formula & system & functional & remark & ionisation energy [eV] \\
\hline
GeScSbTe4 & sheet & r2SCAN & doubtful & 6.00 \\
GeS & two-dimensional crystal, in-plane strain: -2%, biaxial & HSE06@PBE & - & 5.16 \\
MoS2 & two-dimensional crystal, uniaxial ε = -0.5% along the shortest lattice translation & PBE0@PBE & - & 6.45 \\
WSeTe & two-dimensional crystal, in-plane strain: +0.5%, biaxial & HSE06 & doubtful & 5.64 \\
B2PN & two-dimensional crystal, in-plane strain: -1.5%, biaxial & HSE03 & - & 5.13 \\
CoBr2 & sheet, +3% biaxial strain in its plane & PBEsol & - & 5.93 \\
InCl3 & sheet & PBE & - & 8.20 \\
GeTe & two-dimensional crystal, in-plane strain: -3%, biaxial & RPBE & - & 3.87 \\
Sb6SSe4Te4 & two-dimensional crystal & r2SCAN & doubtful & 5.44 \\
WMoTe4 & two-dimensional crystal & PBE & - & 4.72 \\
In3GaSe3S & two-dimensional crystal, in-plane strain: -0.75%, biaxial & LDA & doubtful & 6.18 \\
GeSe & two-dimensional crystal, in-plane strain: -1%, biaxial & LDA & - & 4.21 \\
Cd2SSe & sheet & optB88-vdW & doubtful & 5.11 \\
ZrSn3S8 & sheet & PBE0@PBE & - & 7.61 \\
Cd2PCl & sheet, +0.8% uniaxial strain in its plane, at right angles to a shortest lattice vector & HSEsol & doubtful & 5.00 \\
As4Se3S3 & sheet & PBE & doubtful & 5.32 \\